Calculated properties

Within PBEsol, the band of the antisymmetric Al-O stretch of OH bonded to Al (one mode per cell) at the reacting site before the step Al-O-H* + HfCl4 → Al-O-HfCl3* + HCl (earlier: AlMe3 monomer binds at O-H and loses Me as CH4, then H2O replaces the grafted group's Me with OH, releasing CH4 (twice)) on OH-terminated α-cristobalite SiO₂(101) with 4.9 single Si-OH groups per nm² (cell area 1.6 nm²) is found to have a mean bond length ⟨r⟩ of the stretching bonds of 1.732 angstrom.